First-principles data

## tetragonal HfRh2Ir [#123], 193Ir Mössbauer spectrum
r²SCAN results
Ir quadrupole splitting: -1.19 mm/s
Ir-site V_zz: -7.70 ×10²¹ V/m²
(V_xx − V_yy)/V_zz at the Ir site: 0.00

## hexagonal Y6IrBi2 [#189], 193Ir Mössbauer spectrum
r2SCAN+rVV10 results
Ir quadrupole splitting: 3.42 mm/s
Ir-site V_zz: 22.2 ×10²¹ V/m²
(V_xx − V_yy)/V_zz at the Ir site: 0.00

## tetragonal HfTaMn2Ir2Al2 [#115], 193Ir Mössbauer spectrum
r²SCAN results
Ir quadrupole splitting: 0.21 mm/s
Ir-site V_zz: 1.31 ×10²¹ V/m²
(V_xx − V_yy)/V_zz at the Ir site: 0.56

## orthorhombic KCeAuS3 [#63], 197Au Mössbauer spectrum
r2SCAN+rVV10 results
Au quadrupole splitting: -1.94 mm/s
Au-site V_zz: -18.1 ×10²¹ V/m²
(V_xx − V_yy)/V_zz at the Au site: 0.25